Within ωB97M-V//ωB97X-D3(BJ), the homogeneous gas-phase protolytic reaction between Hf(CH$_{3}$O)$_{2}$Cl$_{2}$ and CH$_{3}$OH producing Hf(CH$_{3}$O)$_{3}$Cl and HCl (remark: this method missed its lab check on transition metals' reaction enthalpies) is found to have a reaction enthalpy ΔH$_{r}$ (298 K) of 23.3 kJ/mol, a free enthalpy of reaction Δ$_{r}$G at 100 °C and 1 bar of 28.5 kJ/mol, a free enthalpy of reaction Δ$_{r}$G at 200 °C and 1 bar of 30.7 kJ/mol, a free enthalpy of reaction Δ$_{r}$G at 300 °C and 1 bar of 32.9 kJ/mol and a free enthalpy of reaction Δ$_{r}$G at 400 °C and 1 bar of 35.1 kJ/mol. Within r2SCAN, a nearest-neighbor Mg$_{C}$–C$_{i}$ pair in diamond (C) (charge -2, C1 but nearly Cs symmetry, further mode above the host's phonon bands: the highest of 5 calculated, largest on a C with 4 C as neighbours) (remark: the defect has a further local mode, which wasn't calculated) is found to have a harmonic vibrational wavenumber of 6522 1/cm. Within binary-encounter-Bethe (BEB) theory on Hartree-Fock orbitals with an ωB97M-V threshold, gaseous SnCl4(OH2) (name: aquatetrachlorotin) (remark: this method missed its lab check) is found to have a peak total electron-impact ionisation cross-section of 17.3 Å². The band of the rock of CH3 bonded to Si (mixed with the antisymmetric Si-C stretch of CH3 bonded to Si; the lower in wavenumber of 2 such; one mode per cell) at the reacting site after the step O-H* + SiMe3(OEt) → O-SiMe2(OEt)* + CH4 on amorphous SiO$_{2}$ with a surface OH density of 4.1 nm⁻² (1.5 nm² surface cell) was studied in PBEsol (remark: not checked against measurements; one small patch, and a learned potential made the glass; the product may have lower forms; rough, from few k-points), where its IR band intensity per simulation cell (sum over both field directions parallel to the surface) equals 39 km/mol. An F atom (in F4W; bonded to W, and to Hf of the surface; F-W 2.02 Å, F-surface Hf 2.17 Å) of the adsorbed product of the step WF5* → WF4* + F* (earlier: WF6 dissociates at its bond to F) on clean monoclinic HfO$_{2}$($\bar{1}$11) slab (surface coverage 0.76 nm⁻²) was studied in r2SCAN+rVV10 (remark: the product may have lower forms), where its z − z(top heavy atom of the adsorbate-free surface) equals 1.3 Å. Within LAK on r2SCAN geometries, zinc-doped InAlP$_{2}$ (P-4m2) containing 3.4×10²⁰ cm⁻³ of substitutional Zn_In (3.12% of that sublattice) (ordered alloy, periodically repeated neutral dopants, lattice constants fixed at the undoped r2SCAN values, no SOC) (remark: not checked against measurements) is found to have a Γ→Z conduction valley energy at fraction 0.21 relative to the conduction band edge (undoped host) of 0.137 eV, a doping-induced change in the energy of the electron valley at 0.21 along the Γ→Z line above the conduction band edge of -0.006 eV, a conduction valley energy at R relative to the CB edge, undoped host of 0.323 eV and a shift on doping of the R conduction valley relative to the conduction band minimum of -0.009 eV. polar orthorhombic (Pca21) ZrO2 with Mg on 6.25% of the cation sites and Ta on 12.5% of the cation sites (stress-free, one quasi-random Zr26Ta4Mg2O64 cell, single domain, axis 1 the long one and 3 along the polarization as counted from fluorite) was studied in LDA (remark: not checked against measurements), where its elastic stiffness C$_{11}$ equals 377 GPa, its elastic stiffness C$_{22}$ equals 380 GPa, its elastic stiffness C$_{33}$ equals 366 GPa, its elastic stiffness C$_{23}$ equals 126 GPa, its elastic stiffness C$_{13}$ equals 116 GPa and its elastic stiffness C$_{12}$ equals 153 GPa. the ligand redistribution SiBr$_{4}$(g) + GeH$_{4}$(g) → SiHBr$_{3}$(g) + GeH$_{3}$Br(g) was studied in PBE0-D3(BJ)//ωB97X-D3(BJ) (remark: not checked against measurements), where its ΔH‡ (298 K, singlet path, vs. separated reactants) equals 172.1 kJ/mol. Within HSE06, Al on Si's site next to S on Si's site in diamond cubic Si (Fd-3m) (net spin 0 μB at charge +1 and 1 μB at charge 0) is found to have a (+1/0) CTL above the VBM of 0.91 eV and a (+1/0) CTL below the CBM of 0.23 eV. Within RPBE//rev-vdW-DF2, Ni(CH$_{2}$CHCH$_{2}$)$_{2}$* → Ni(CH$_{2}$CHCH$_{2}$)* + CH$_{2}$CHCH$_{2}$* on the (111) face of NiSi, Ni/Si-terminated, with 5.2 I nm⁻² preadsorbed (supercell area of 1.16 nm²) (remark: the layer rearranges into a higher form than its reference, and a lower one may exist; the saddle has no imaginary mode on a rigid slab; the surface itself rearranges; the reactant is unbound in this method, so this means little; the top lies below the separated reactants or products) is found to have a reaction barrier measured from the adsorbed reactant of -0.06 eV. A surface O atom (bonded to 3 Y, and to C of the adsorbate; 0.3 Å below the adsorbate-free surface's top heavy atom) beside intact adsorbed HCOOH on C-type (bixbyite) Y$_{2}$O$_{3}$(111) without adsorbates (surface coverage 0.52 nm⁻²) was studied in HSE06 ΔSCF on r2SCAN+rVV10 geometries (remark: its lab check passed, but had no case like this; at best metastable, as a reacted form is lower), where its O 1s core-level binding energy (CLBE, from the surface's pre-adsorption vacuum level, aligned to one measured peak) equals 535.78 eV and its XPS chemical shift of O 1s from the substrate component equals 2.03 eV. Sc$_{Mg}$ in Mg1 Se2 Zn1 (P$\bar{4}$m2, no. 115) (ordered alloy, elemental reference states for all atomic chemical potentials) was studied in rev-vdW-DF2 with HSE06 band edges (remark: not checked against measurements), where its formation energy for E$_{F}$ in the middle of the band gap equals -0.59 eV and its energetically most favorable charge state, Fermi level halfway between VBM and CBM equals 1 e. Within PBEsol on HSE06 geometries, an O vacancy (charge 0; 0.9 Å into the amorphous Al2O3 from the interface; nearest its centre are Al at 1.9 Å, Zr at 2.3 Å and O at 2.4 Å) in a stack of ZrO$_{2}$ on Al$_{2}$O$_{3}$ (both amorphous) (remark: atoms' shifts narrowly missed their lab check; one small model of the interface; includes a wider rearrangement of the stack) is found to have an initial-state Al 2p binding energy shift due to the defect, for a single atom 1.9 Å from the defect centre of -0.39 eV, an initial-state Zr 3d binding energy shift due to the defect, for a single atom 2.3 Å from the defect centre of -0.20 eV, an initial-state O 1s binding energy shift due to the defect, for a single atom 2.4 Å from the defect centre of 0.45 eV, an initial-state O 1s core-electron binding energy shift (ΔCEBE) induced by the defect on one atom lying 2.8 Å from its centre, the lower in value of 2 classes at that radius of -0.14 eV, an initial-state O 1s core-level shift (CLS) in binding energy due to the defect for a single atom at 2.8 Å from its centre (higher in value of 2 inequivalent sites there) of -0.08 eV and an initial-state Al 2p binding energy shift due to the defect, for a single atom 2.8 Å from the defect centre of 0.06 eV. Within ωB97M-V//ωB97X-D3(BJ), the gas-phase protolysis Nb((CH3)3CN)(N(CH3)2)3 + N2H4 → Nb((CH3)3CN)(N(CH3)2)2(NH2NH) + HN(CH3)2 (remark: this method missed its lab check on transition metals' reaction enthalpies) is found to have a reaction enthalpy ΔH$_{r}$ (298 K) of -24.2 kJ/mol, a free enthalpy of reaction Δ$_{r}$G at 100 °C and 1 bar of -28.2 kJ/mol, a free enthalpy of reaction Δ$_{r}$G at 200 °C and 1 bar of -29.5 kJ/mol, a free enthalpy of reaction Δ$_{r}$G at 300 °C and 1 bar of -30.9 kJ/mol and a free enthalpy of reaction Δ$_{r}$G at 400 °C and 1 bar of -32.4 kJ/mol. Within DD-PBE0 on HSE06 geometries, a nearest-neighbor B$_{Ga}$–Ga$_{i}$ pair in α-GaN (charge 0, spin 1/2, about Cs symmetry, nucleus: Ga with 4 N at 1.97 to 2.01 Å, 2.5 Å from the atom with the most spin) (remark: the isotropic part lacks core polarization) is found to have an A$_{iso}$(⁶⁹Ga) of 33.0 MHz and an axial hyperfine coupling constant b of ⁶⁹Ga (with A∥ = a + 2b) of 4.75 MHz. the CH$_{3}$CH$_{2}$I* → C$_{2}$H$_{5}$* + I* step on the (111) facet of Rh precovered with 1.3 hfac per nm² (1.57 nm² cell, hfac: hexafluoroacetylacetonate) was studied in harmonic transition-state theory on optB88-vdW//rev-vdW-DF2 (remark: the same calculation in rev-vdW-DF2 missed its lab check on clean surfaces' barriers; any barrier to entering the layer is left out; further bonds break past the saddle), where its log10 of the reactive sticking coefficient at 300 °C, neglecting site blocking by the layer equals 0.0.